BOI (space group Pnma) by an optimally tuned hybrid with spin-orbit coupling → calculated band gap 5.5 eV
Ta3Ca2KO10 (space group P2_1/m), treated as non-magnetic by r²SCAN → calculated band gap 3.4 eV
Al2Sr3Li2ON4 (space group P2_1/c) by DD-r2SCANH with spin-orbit coupling → calculated band gap 4.2 eV
ZnCl2 (space group P42/nmc) by r2SCAN+rVV10 → calculated band gap 4.4 eV
Cu5Ge (space group C2/m) by r²SCAN → calculated band gap 0.0 eV
BiK3O3 (space group P2_13) by HSE → calculated band gap 4.5 eV
ZnGe2O5 (space group P2_1/c) by r²SCAN → calculated band gap 1.9 eV
Cu12Bi11GdCaSr11S36 (space group Pm) by HSE → calculated band gap 2.0 eV
Al8C3N4 (space group R3m) by HSE → calculated band gap 1.1 eV
Cs2LiLuCl6 (space group Fm-3m) by DD-RSH-CAM with spin-orbit coupling → calculated band gap 8.7 eV
Ga5NaO8 (space group P4_332) by HSE → calculated band gap 4.4 eV
AgAuSc2O4 (space group P2/m) by HSE → calculated band gap 3.2 eV
Zr5Lu2O13 (space group I-4m2) by an optimally tuned hybrid with spin-orbit coupling → calculated band gap 5.0 eV
ZrGa2Se4 (space group P-6m2) by HSE → calculated band gap 0.0 eV
Al7NaON7H (space group C2/m) by HSE → calculated band gap 4.8 eV
KHf2N3 (space group P-3m1) by HSE → calculated band gap 2.8 eV